Calculated properties

Calculations on conduction electrons in LaCuOTe [P4/nmm] with HSE06 + SOC yield an absolute Seebeck coefficient S(T = 900 K) at doping level N = 1e+18 cm⁻³ of -700 μV K⁻¹, an absolute Seebeck coefficient S(T = 900 K) at doping level N = 1e+19 cm⁻³ of -503 μV K⁻¹, an absolute Seebeck coefficient S(T = 900 K) at doping level N = 1e+20 cm⁻³ of -318 μV K⁻¹ and an absolute Seebeck coefficient S(T = 900 K) at doping level N = 1e+21 cm⁻³ of -158 μV K⁻¹. With r²SCAN + SOC, we obtain for conduction electrons in NZP-type BaTi4(PO4)6 (remark: The electrons are so heavy that they may hop rather than move in bands, which the calculation assumes) an absolute Seebeck coefficient S(T = 900 K) at doping level N = 1e+18 cm⁻³ of -876 μV K⁻¹, an absolute Seebeck coefficient S(T = 900 K) at doping level N = 1e+19 cm⁻³ of -678 μV K⁻¹, an absolute Seebeck coefficient S(T = 900 K) at doping level N = 1e+20 cm⁻³ of -480 μV K⁻¹ and an absolute Seebeck coefficient S(T = 900 K) at doping level N = 1e+21 cm⁻³ of -282 μV K⁻¹. With HSE06 + SOC, we obtain for conduction electrons in Ba2ZrTaS6 [P2_1/c] an absolute Seebeck coefficient S(T = 900 K) at doping level N = 1e+18 cm⁻³ of -27 μV K⁻¹, an absolute Seebeck coefficient S(T = 900 K) at doping level N = 1e+19 cm⁻³ of -27 μV K⁻¹, an absolute Seebeck coefficient S(T = 900 K) at doping level N = 1e+20 cm⁻³ of -26 μV K⁻¹ and an absolute Seebeck coefficient S(T = 900 K) at doping level N = 1e+21 cm⁻³ of -20 μV K⁻¹. Calculations on conduction electrons in IrSbS [Pca2_1] with r²SCAN + SOC yield an absolute Seebeck coefficient S(T = 900 K) at doping level N = 1e+18 cm⁻³ of -598 μV K⁻¹, an absolute Seebeck coefficient S(T = 900 K) at doping level N = 1e+19 cm⁻³ of -407 μV K⁻¹, an absolute Seebeck coefficient S(T = 900 K) at doping level N = 1e+20 cm⁻³ of -222 μV K⁻¹ and an absolute Seebeck coefficient S(T = 900 K) at doping level N = 1e+21 cm⁻³ of -120 μV K⁻¹. With r²SCAN + SOC, we obtain for conduction electrons in Dy(OH)2Cl [P2_1/m] an absolute Seebeck coefficient S(T = 900 K) at doping level N = 1e+18 cm⁻³ of -650 μV K⁻¹, an absolute Seebeck coefficient S(T = 900 K) at doping level N = 1e+19 cm⁻³ of -452 μV K⁻¹, an absolute Seebeck coefficient S(T = 900 K) at doping level N = 1e+20 cm⁻³ of -260 μV K⁻¹ and an absolute Seebeck coefficient S(T = 900 K) at doping level N = 1e+21 cm⁻³ of -103 μV K⁻¹. Calculations on holes in CdPtF6 [R-3] with HSE06 + SOC (remark: The holes are so heavy that they may hop rather than move in bands, which the calculation assumes) yield an absolute Seebeck coefficient S(T = 900 K) at doping level N = 1e+18 cm⁻³ of 845 μV K⁻¹, an absolute Seebeck coefficient S(T = 900 K) at doping level N = 1e+19 cm⁻³ of 647 μV K⁻¹, an absolute Seebeck coefficient S(T = 900 K) at doping level N = 1e+20 cm⁻³ of 448 μV K⁻¹ and an absolute Seebeck coefficient S(T = 900 K) at doping level N = 1e+21 cm⁻³ of 246 μV K⁻¹. With r²SCAN + SOC, we obtain for holes in Tl4GeS4 [Cc] an absolute Seebeck coefficient S(T = 900 K) at doping level N = 1e+18 cm⁻³ of 741 μV K⁻¹, an absolute Seebeck coefficient S(T = 900 K) at doping level N = 1e+19 cm⁻³ of 543 μV K⁻¹, an absolute Seebeck coefficient S(T = 900 K) at doping level N = 1e+20 cm⁻³ of 344 μV K⁻¹ and an absolute Seebeck coefficient S(T = 900 K) at doping level N = 1e+21 cm⁻³ of 143 μV K⁻¹. With HSE06 + SOC, we obtain for electrons in CaSn2Se3 [Immm] an absolute Seebeck coefficient S(T = 900 K) at doping level N = 1e+18 cm⁻³ of -396 μV K⁻¹, an absolute Seebeck coefficient S(T = 900 K) at doping level N = 1e+19 cm⁻³ of -413 μV K⁻¹, an absolute Seebeck coefficient S(T = 900 K) at doping level N = 1e+20 cm⁻³ of -232 μV K⁻¹ and an absolute Seebeck coefficient S(T = 900 K) at doping level N = 1e+21 cm⁻³ of -89 μV K⁻¹. Calculations on holes in BaGeTeO6 [P-6c2] with r²SCAN + SOC yield an absolute Seebeck coefficient S(T = 900 K) at doping level N = 1e+18 cm⁻³ of 843 μV K⁻¹, an absolute Seebeck coefficient S(T = 900 K) at doping level N = 1e+19 cm⁻³ of 645 μV K⁻¹, an absolute Seebeck coefficient S(T = 900 K) at doping level N = 1e+20 cm⁻³ of 447 μV K⁻¹ and an absolute Seebeck coefficient S(T = 900 K) at doping level N = 1e+21 cm⁻³ of 252 μV K⁻¹. Calculations on holes in NaAlSi3O8 [P-1] with HSE06 + SOC (remark: The holes are so heavy that they may hop rather than move in bands, which the calculation assumes) yield an absolute Seebeck coefficient S(T = 900 K) at doping level N = 1e+18 cm⁻³ of 812 μV K⁻¹, an absolute Seebeck coefficient S(T = 900 K) at doping level N = 1e+19 cm⁻³ of 614 μV K⁻¹, an absolute Seebeck coefficient S(T = 900 K) at doping level N = 1e+20 cm⁻³ of 415 μV K⁻¹ and an absolute Seebeck coefficient S(T = 900 K) at doping level N = 1e+21 cm⁻³ of 215 μV K⁻¹. With r²SCAN + SOC, we obtain for free holes in Sr4ZnRe2O12 [R-3m] an absolute Seebeck coefficient S(T = 900 K) at doping level N = 1e+18 cm⁻³ of 842 μV K⁻¹, an absolute Seebeck coefficient S(T = 900 K) at doping level N = 1e+19 cm⁻³ of 644 μV K⁻¹, an absolute Seebeck coefficient S(T = 900 K) at doping level N = 1e+20 cm⁻³ of 445 μV K⁻¹ and an absolute Seebeck coefficient S(T = 900 K) at doping level N = 1e+21 cm⁻³ of 246 μV K⁻¹. Calculations on conduction electrons in AgCuZnGeTe4 [I-4] with r²SCAN + SOC (remark: The undoped crystal's own electrons and holes change the coefficient by 10 μV/K or more up to 10²⁰ per cm³ at 300 K, up to 10²⁰ at 600 K and up to 10²⁰ at 900 K, and the second set's often at heavier doping and lower temperature too. Those values hang on the overlap, and on giving electrons and holes the same relaxation time. r2SCAN can close a real gap. HSE06 gives these bands a gap of 0.19 eV) yield an absolute Seebeck coefficient S(T = 900 K) at doping level N = 1e+18 cm⁻³ of -9 μV K⁻¹, an absolute Seebeck coefficient S(T = 900 K) at doping level N = 1e+19 cm⁻³ of -12 μV K⁻¹, an absolute Seebeck coefficient S(T = 900 K) at doping level N = 1e+20 cm⁻³ of -42 μV K⁻¹ and an absolute Seebeck coefficient S(T = 900 K) at doping level N = 1e+21 cm⁻³ of -71 μV K⁻¹.